Q: What does r²SCAN give for ScSe [P63/mmc] (spin-orbit: if heavy)?
A: The line resistivity at 8 nm linewidth and 300 K (square cross-section, r2SCAN with any spin-orbit coupling correction) is 32.4 μΩ-cm and the electron–phonon resistivity ρ_e-ph at room temperature times mass density is 171.1 μΩ cm g/cm³.

Q: What does phonons alone in r2SCAN, at 300 K give for SrNiGe (strontium nickel germanide) [Pnma]?
A: The mean free path of conduction electrons at room temperature with the r2SCAN meta-GGA is 4.6 nm.

Q: What does r²SCAN give for the (02-21) surface of Ta3Nb3Sn2 [R32]?
A: The work function is 4.00 eV.

Q: What does Boltzmann equation in r2SCAN give for Cd3ZnSe4 (cadmium zinc selenide) [P-43m]?
A: The lattice thermal conductivity anisotropy ratio κ_max/κ_min at room temperature (BTE, r2SCAN) is 1.00, the lowest directional κ_L at room temperature (r2SCAN, phonon BTE) is 5.73 W/m·K, the mean phonon Γ/ω (r2SCAN, 300 K) is 2.3 % and the orientation-averaged phonon thermal conductivity at room temperature from r²SCAN Boltzmann transport calculations is 5.73 W/m·K.